Simulation summary

amorphous InGaO_x (In/Ga = 3/1), O atom (bonded to 3 In; 3.02 Å from the defect) at an O vacancy holding two H (charge +2; as one H on metal and a hydroxyl; the missing O was bonded to 3 In and 1 Ga; nearest metals In at 2.1 Å, Ga at 2.2 Å, In at 2.2 Å, In at 2.5 Å and In at 3.4 Å) by r2SCAN meta-GGA (remark: not checked against measurements; a learned potential made the glass; without the cell's charged background, about 0.2 eV higher per unit of positive charge; with the core hole its sign may differ) -> initial-state O 1s binding energy relative to the average for oxygen in the defect-free film -0.49 eV, initial-state O 1s core-level shift (CLS) from the same atom's binding energy in the pristine structure 0.24 eV